Computed values

* triclinic C6H12N4O8Sn (space group P-1): r2SCAN+D3(BJ) lowest optical phonon at the zone centre (negative if imaginary) 15.12 cm⁻¹, mean electronic relative permittivity 2.560, long-wavelength refractive index (mean over directions) 1.600
* rhombohedral RuTi4 (space group R-3m): SevenNet-0 (machine-learned potential) lowest optical phonon at the zone centre (negative if imaginary) 64.53 cm⁻¹
* cubic Cu7Nb (space group Fm-3m): PET-OMat-S (machine-learned potential) lowest optical phonon at the zone centre (negative if imaginary) 65.96 cm⁻¹
* monoclinic Pd10VHf (space group C2/m): PET-OMat-S (machine-learned potential) lowest optical phonon at the zone centre (negative if imaginary) 73.64 cm⁻¹
* NaBrI6 (space group R-3m): PBEsol lowest optical phonon at the zone centre (negative if imaginary) 10.40 cm⁻¹
* RhAlCu2 (space group Pmm2): PET-OMAD-S (machine-learned potential) lowest optical phonon at the zone centre (negative if imaginary) 83.84 cm⁻¹
* monoclinic C10H16N4O4 (space group P2_1/c), at 2 GPa: r2SCAN+D3(BJ) lowest optical phonon at the zone centre (negative if imaginary) 22.69 cm⁻¹
* orthorhombic RuCr3 (space group Cmcm): PET-OMat-S (machine-learned potential) lowest optical phonon at the zone centre (negative if imaginary) 48.43 cm⁻¹
* Ge3Si (space group P21/m), -1% biaxial strain in the (001) plane: GFN1-xTB (tight binding) lowest optical phonon at the zone centre (negative if imaginary) 46.04 cm⁻¹
* monoclinic C20H14N2S6 (space group P2_1/c), at 4.5 GPa: PET-MAD-S 1.6+D3(BJ) (machine-learned potential) lowest optical phonon at the zone centre (negative if imaginary) 48.07 cm⁻¹
* tetragonal Cu3Mg2Ba (space group P4/mmm): PBEsol lowest optical phonon at the zone centre (negative if imaginary) 56.83 cm⁻¹
* tetragonal Co2MgGe (space group P4/mmm): MACE-MPA-0 (machine-learned potential) lowest optical phonon at the zone centre (negative if imaginary) 118.1 cm⁻¹
* monoclinic In2Pd4Ti3ZrSb2 (space group C2): PET-OMat-S (machine-learned potential) lowest optical phonon at the zone centre (negative if imaginary) 86.17 cm⁻¹
* monoclinic Sn2Mg2SiO8 (space group C2/m): MACE-MPA-0 (machine-learned potential) lowest optical phonon at the zone centre (negative if imaginary) -163.3 cm⁻¹
* tetragonal GaCo4Ru3 (space group P4/mmm): MACE-MPA-0 (machine-learned potential) lowest optical phonon at the zone centre (negative if imaginary) 97.81 cm⁻¹
* KTlHg2Sb2 (space group P-3m1): r2SCAN lowest optical phonon at the zone centre (negative if imaginary) 17.94 cm⁻¹
* monoclinic SnZrSr2O6 (space group C2/m): SevenNet-0 (machine-learned potential) lowest optical phonon at the zone centre (negative if imaginary) 74.82 cm⁻¹
* tetragonal AgZrGe2 (space group P4/nmm): PET-MAD-S 1.6 (machine-learned potential) lowest optical phonon at the zone centre (negative if imaginary) 52.96 cm⁻¹
* B2Al4As5P (space group P3m1): SevenNet-l3i5 (machine-learned potential) lowest optical phonon at the zone centre (negative if imaginary) 42.32 cm⁻¹
* orthorhombic Ag5Pt3 (space group Cmmm): PET-MAD-S 1.6 (machine-learned potential) lowest optical phonon at the zone centre (negative if imaginary) 62.67 cm⁻¹
* Ni4Ag3In3 (space group P2/m): MACE-MPA-0 (machine-learned potential) lowest optical phonon at the zone centre (negative if imaginary) 47.32 cm⁻¹
* Mn2N (space group P-31m): PBEsol lowest optical phonon at the zone centre (negative if imaginary) 175.8 cm⁻¹
* monoclinic C18H10Br2N2O4 (space group P2_1/c), at 0.5 GPa: rVV10 (remark: doubtful: the cell's symmetry or starting geometry may have kept it from a lower structure) lowest optical phonon at the zone centre (negative if imaginary) 26.50 cm⁻¹
* C18Br6 (space group Fdd2): r2SCAN+D3(BJ) lowest optical phonon at the zone centre (negative if imaginary) 14.45 cm⁻¹